Rh₃CaSi₂ (P6/mmm) by r2SCAN+SOC -> theoretical band gap 0.00 eV
VNiCo₄S₈ (R3m), biaxial ε_∥ = +1%, (0001) plane by PBEsol+DMFT -> theoretical band gap 0.00 eV